- gas-phase abstraction Pt(MeCp)(CH3)3 + CF3 → Pt(MeCp)(CH2)(CH3)2 + CHF3: PW6B95-D3(BJ)//ωB97X-D3(BJ) (remark: the same calculation in ωB97M-V missed its lab check on transition metals' reaction enthalpies) reaction enthalpy at 298 K -22.3 kJ/mol
- ZnO, Sn on the Zn site adjacent to Al on the Zn site, Cs geometry, charge q = +1: HSE06 at r2SCAN's lattice (remark: the structure may be metastable in r2SCAN) mean distance from Al to 4 O neighbours (for the defect's Al) 1.778 Å
- silicon–silicon bond cleavage of SiH₃–SiH₃ by F⁻ in water, modelling silicon, extra explicit waters: 6, etchant: 1 M, mechanism: associative: DLPNO-CCSD(T)/CBS//B3LYP-D4 plus ωB97M-V/SMD solvation (remark: this method missed its lab check) Gibbs energy of the reactant complex relative to the separated reactants (25 °C) 19.6 kJ/mol, Gibbs energy of the first transition state relative to the separated reactants (Si-F forms, 25 °C) 66.7 kJ/mol, Gibbs energy of the first intermediate relative to the separated reactants (adduct, 25 °C) 58.5 kJ/mol, Gibbs energy of the second intermediate relative to the separated reactants (with the bond broken and a new group on the center, 25 °C) 85.4 kJ/mol, Gibbs energy of the third intermediate relative to the separated reactants (with the bond broken and a new group on the center, 25 °C) 86.5 kJ/mol, Gibbs energy of the product complex relative to the separated reactants (25 °C) -39.7 kJ/mol
- Mo at the Σ5 (001) twist boundary in face-centred cubic Ir, substitutional at the most open Ir site, one solute per 0.74 nm²: DFT-r2SCAN (remark: this method missed its lab check) segregation energy from a substitutional site in bulk Ir (negative if bound) 0.24 eV
- corundum (Al₂O₃), Zr on the Al site adjacent to La on the Al site, charge 0, spin 1/2, about C3 symmetry, nucleus: Zr with 6 O at 2.08 to 2.13 Å, part of the defect and with the most spin: DD-PBE0 on HSE06 geometries (remark: not checked against measurements) quadrupole coupling eQVzz/h of ⁹¹Zr 7.27 MHz
- Ge on Si's site near the interface of HfO2/SiO2 on Si(001), 1.2 Å into the amorphous SiO2 from interface 2, the first interface of SiO2 with HfO2, at a site bonded to 4 O, Fermi level at the VBM of Si, against Ge and Si: HISS (remark: one site in one model; not checked against measurements) formation energy (charge 0) 3.88 eV
- [CeF₂(H₂O)₇]²⁺(aq) + F⁻(aq) ⇌ [CeF₃(H₂O)₅]⁺(aq) + 2 H₂O: LC-ωPBE-D3(BJ)/SMD//B3LYP-D4 with no outer waters (remark: the same calculation in ωB97M-V/SMD missed its lab check; the method's mean absolute error on like measurements is 10.4 log units) log10 of the binding constant at 25 °C 26.1
- a-InGaZnO (In:Ga:Zn = 3:2:1), O atom (of those within 4 Å) whose 1s level changes most at an O vacancy (charge +2): r2SCAN with a full core hole (remark: such values missed their lab check; a learned potential made the glass; some sites aren't minima in HSE06; some sites include a lasting rearrangement of the glass) shift of the centroid of the O K-edge absorption (relative to the same atom without the defect, mean over the 3 sites where it's bonded to 3 In) -0.10 eV, shift of the centroid of the O K-edge absorption (relative to the same atom without the defect, mean over the 4 sites where it's bonded to 3 In and 1 Ga) 0.14 eV, shift of the centroid of the O K-edge absorption (relative to the same atom without the defect, mean over the 3 sites where it's bonded to 4 In) 0.08 eV, shift of the centroid of the O K-edge absorption (relative to the same atom without the defect, mean over the 3 sites where it's bonded to 1 In and 2 Ga) -0.23 eV, shift of the centroid of the O K-edge absorption (relative to the same atom without the defect, mean over the 5 sites where it's bonded to 1 In, 1 Ga and 1 Zn) -0.10 eV, shift of the centroid of the O K-edge absorption (relative to the same atom without the defect, mean over the 3 sites where it's bonded to 1 In, 1 Ga and 2 Zn) -0.24 eV